First-principles data

At the r²SCAN level, PaN (space group P63/mmc) shows a computed bandgap energy of 0.00 eV.

At the GW (G₀W₀@PBE) level, BaPbAsBr (space group Pmm2) shows a computed smallest direct gap of 1.883 eV.

According to PET-OMat-S (machine-learned potential), CrP2 (space group P6/mmm) (remark: not the ground state) has an average volume per atom of 13.3 Å³/atom.

According to r²SCAN, tetragonal WO3 (space group P4/nmm) (remark: without LO-TO splitting) has a highest Γ-point phonon frequency of 1056 1/cm.